Simulation summary

Mn19O20 (I222) by r2SCAN+U -> heat of formation -1.9 eV per atom